First-principles data

formula & symmetry & system & theory & remark & result & expt. \\
\hline
D03 AlFe$_{3}$ & - & ε$_{biax}$ = +1% in the (001) plane & HSE12s & doubtful: the cells may be in different spin or electronic states, so their differences needn't come from the stated change & magnetic moment 2.19 μB/atom & unstrained AlFe3 (Fm-3m): saturation moment per atom = 1.3 μB \\
chalcopyrite CdSiAs$_{2}$ & I-42d, No. 122 & - & GGA-PBEsol & - & elastic constant C44 43.83 GPa; highest zone-centre vibration of the computed cell 381.4 cm⁻¹; Poisson's ratio (Hill average) 0.294; longitudinal speed of sound in a polycrystal 4.667 km/s; transverse speed of sound in a polycrystal 2.522 km/s; elastic Debye temperature 291.5 K & - \\
orthorhombic Rh$_{5}$Ti & Cmmm, No. 65 & - & r²SCAN-L & - & formation energy -0.40 eV/atom & - \\
tetragonal PdNbZr$_{2}$ & P4/mmm, No. 123 & - & GGA-PBEsol & - & formation energy -0.35 eV/atom & - \\
hexagonal Ti$_{2}$ZrHf$_{3}$N$_{6}$ & P-6m2, No. 187 & - & rVV10 & - & calculated band gap 0.00 eV & - \\
BeCdO2 & Pmn21 & - & GW (G₀W₀@PBE) & - & calculated band gap 2.46 eV & - \\
tetragonal MgNaBN$_{2}$ & I-4m2, No. 119 & -0.75% uniaxial deformation along [001] & SevenNet-l3i5 (machine-learned potential) & - & volume 15.1 Å³/atom & - \\
tetragonal Sb$_{4}$GaNAs$_{4}$ & I-4, No. 82 & using the In$_{4}$GaNAs$_{4}$ cell parameters & r²SCAN & - & density of states within about 0.2 eV of the Fermi level 0.377 states/eV per atom & - \\
rhombohedral ZnMgTe$_{2}$ & R3m, No. 160 & ε$_{biax}$ = -0.75% in the (0001) plane & r²SCAN & - & strain normal to the (0001) plane 0.491 % & - \\
Nb3Mo3Al2 & R32 & - & GGA-PBEsol & doubtful & resistivity from phonons at 300 K (in the basal plane) 102.0 μΩ cm; resistivity from phonons at 300 K (along c) 104.0 μΩ cm; electron-phonon coupling constant λ 0.829; electrons' mean free path at 300 K 1.480 nm & - \\
monoclinic CdAsP & C2, No. 5 & - & PET-MAD-S 1.6 (machine-learned potential) & - & bulk modulus 42 GPa & - \\
Ba3Sb2O8 & R-3m & on the lattice of Ba3As2O8 & HSE & - & calculated smallest direct gap 4.837 eV & - \\
SrMg4InPd2 & Immm & - & r²SCAN & - & volume 22.9 Å³/atom & - \\
rhombohedral Ti$_{3}$S$_{3}$Se$_{2}$Te & R3, No. 146 & uniaxial [0001] strain of +3.6%, laterally clamped & rVV10 & - & lowest optical phonon at the zone centre (negative if imaginary) 91.87 cm⁻¹ & - \\
cubic Re$_{3}$Sn & No. 223 & - & GGA-PBEsol & - & volume 15.8 Å³/atom & - \\
cubic AlNiGe & F-43m, No. 216 & uniaxial [110] strain of +2.4%, laterally clamped & MS-PBEl & - & calculated band gap 0.00 eV & - \\
tetragonal Ta$_{2}$Ti$_{2}$N$_{3}$ & I4/mmm, No. 139 & - & HSEsol & - & density of states within about 0.2 eV of the Fermi level 0.376 states/eV per atom & - \\
rhombohedral ScSr$_{2}$ & R-3m, No. 166 & - & r²SCAN & - & volume 42.3 Å³/atom & - \\
tetragonal CoRhSrP$_{2}$ & I-4m2, No. 119 & - & GGA-PBEsol & - & volume 16.9 Å³/atom & - \\
rhombohedral SiCl$_{3}$ & R-3, No. 148 & under an applied pressure of 8 GPa & HSE06+D3 & - & calculated band gap 5.79 eV & - \\
orthorhombic TeSeO$_{6}$ & Pnn2, No. 34 & - & r²SCAN & - & static dielectric constant 10.8 & - \\
rhombohedral Mg$_{2}$PI & R3m, No. 160 & - & GGA-PBEsol & - & hole mass (harmonic mean over directions) 0.445 m_e & - \\
rhombohedral PtCoF$_{6}$ & R-3, No. 148 & - & GGA-PBEsol & - & lowest optical phonon at the zone centre (negative if imaginary) 133.8 cm⁻¹ & - \\
AuBiIn & F-43m & - & r²SCAN & - & volume 26.7 Å³/atom & - \\
Li2LaBiSeS3 & Pm & - & GGA-PBEsol & - & longitudinal speed of sound in a polycrystal 3.574 km/s; transverse speed of sound in a polycrystal 1.836 km/s; elastic Debye temperature 217.8 K & - \\
Sn3Si2 & Imm2 & - & SCAN & - & density of states within about 0.2 eV of the Fermi level 0.040 states/eV per atom & - \\
monoclinic Cd$_{2}$Pb$_{4}$S$_{3}$Se$_{3}$ & C2/m, No. 12 & - & mTASK & - & hole mass (harmonic mean over directions) 0.318 m_e & - \\
tetragonal AgZnScY & P4mm, No. 99 & - & GGA-PBEsol & - & lowest optical phonon at the zone centre (negative if imaginary) 103.7 cm⁻¹; resistivity from phonons at 300 K (along c) 91.20 μΩ cm & - \\
tetragonal WTa$_{2}$HfO$_{10}$ & P4mm, No. 99 & - & mBEEF & - & electron effective mass 1.00 m_e & - \\
monoclinic YCuSrSe$_{3}$ & P2$_{1}$/m, No. 11 & - & PET-OMAD-S+D3(BJ) (machine-learned potential) & - & bulk modulus 55 GPa & - \\
tetragonal LuBaO$_{2}$Cl & P4mm, No. 99 & - & r²SCAN+rVV10 & - & calculated band gap 3.64 eV & - \\
monoclinic In$_{3}$Ag$_{2}$LiO$_{6}$ & C2/m, No. 12 & - & MACE-MPA-0 (machine-learned potential) & - & shear modulus (Hill average) 27.80 GPa; Young's modulus (Hill average) 76.05 GPa; Poisson's ratio (Hill average) 0.367; longitudinal speed of sound in a polycrystal 4.691 km/s; transverse speed of sound in a polycrystal 2.147 km/s; elastic Debye temperature 290.7 K & - \\